First-principles data

According to GGA-PBEsol, CrRh2 [Cm] has an average distance from the Rh site to its 12 nearest neighbors of 2.631 Å. According to r²SCAN, SrAsF [Cmcm] (remark: doubtful: the k-mesh, or the interpolation on it, may be too coarse) has a N(E) within ~0.2 eV of EF of 0.133 states/eV per atom. At the r²SCAN level, Cd5Al2 [C2/c, #15] (using the Ag5Al2 cell parameters) shows a N(E) within ~0.4 eV of EF of 0.327 states/eV per atom. At the r²SCAN level, Hf4CuNi3Ge8 [I-42m, #121] shows a theoretical density of 10.08 g/cm3, a nearest-neighbor distance averaged over all atoms of 2.555 Å, a lattice parameter a of 5.356 Å, a length of lattice vector c of 17.63 Å and an average distance from the Ni site to its 8 nearest neighbors of 2.530 Å.